amorphous form of InGaZnO$_4$, O atom (bonded to 1 In, 1 Ga and 2 Zn; 2.94 Å from the defect) at interstitial H (charge -1; as H on metal; nearest metals In at 2.1 Å, In at 2.1 Å, Zn at 2.7 Å, Ga at 2.7 Å and In at 2.7 Å) / r2SCAN meta-GGA (remark: such values missed their lab check; a learned potential made the glass; usually not the lowest form at this charge; the sign means little, as η is near 1) / electric quadrupole coupling constant C_Q of the O-17 nucleus: 1.46 MHz / asymmetry parameter of the nuclear quadrupole interaction: 0.95